HSE06 predicts that an As dangling bond (backed by two Ga and one As) with added F near the interface of Al2O3 on As-terminated GaAs(001) (1.2 Å into the GaAs from interface 2, the lower As-terminated (001) face of GaAs against Al2O3) (remark: one site in one model; the site was built around H, so may be tight; a lower structure may be missing; the passivant doesn't stay bonded at the defect; the defect moves or rebonds away from this site; its depth differs with its charge; not checked against measurements) has an Eb vs. free F atom (EF = Ev + Eg/2 in GaAs, > 0 if bound) of 4.22 eV and an energy gain on capture of a neutral F atom from vacuum (Fermi level at the GaAs conduction-band minimum, positive if exothermic) of 4.84 eV. HSE06-D3(BJ)//r2SCAN+rVV10 predicts that the reaction O-H* + TiCl4 → O-TiCl3* + HCl (first ligand exchange) on hydroxylated monoclinic HfO2(-111), with 2.3 terminal OH, 2.3 bridging OH and 2.3 H2O per nm² (1.31 nm² cell) (remark: not checked against measurements; other bonds change too) has an E(separated products) − E(separated reactants) of -1.56 eV, a reaction energy from isolated reactants to adsorbed products (before desorption) of -2.06 eV and an energy required to desorb the gaseous product of 0.50 eV. HSE06 on r2SCAN geometries gives an O atom (neighbours Ga at 1.87 Å (which has 4 O), Ga at 1.93 Å (4 O), Ga at 1.95 Å (5 O); 2.26 Å from the defect) at an O vacancy (charge 0; the missing O was bonded to 1 In and 2 Ga; nearest metals Ga at 1.6 Å, Ga at 2.1 Å, In at 2.2 Å, Ga at 3.0 Å and Ga at 3.3 Å) in amorphous In-Ga oxide (In:Ga = 1:5) (remark: such values missed their lab check; a learned potential made the glass) an electric quadrupole coupling constant C_Q of the O-17 nucleus of 5.75 MHz and an electric field gradient asymmetry parameter of 0.52. LAK on r2SCAN geometries gives an O atom (bonded to 4 In; 3.57 Å from the defect) at an O vacancy holding one H (charge +1; as H on metal; the missing O was bonded to 4 In; nearest metals In at 2.2 Å, In at 2.4 Å, In at 2.6 Å, In at 2.7 Å and Ga at 2.9 Å) in amorphous indium-gallium oxide (3:1 In:Ga) (remark: such values missed their lab check; a learned potential made the glass) an electric quadrupole coupling constant C_Q of the O-17 nucleus of 2.64 MHz.